{"formula": "SrMnPdAs₂", "sg": "I4̄m2", "xc": "optB86b-vdW", "net spin moment [μB/atom]": 0.7}